Computed values

α-cristobalite SiO2(101) with 4.9 single silanols per nm², band of the Si-O stretch of OH bonded to Si (one mode per cell) at the reacting site after the step O-H* + Ru(EtCp)(dmpd) → O-Ru(EtCp)* + Hdmpd (dmpd = 2,4-dimethylpentadienyl), 1.6 nm² cell
functional: rev-vdW-DF2
remark: the product may have lower forms
⟨d⟩ of the stretching bonds: 1.642 angstrom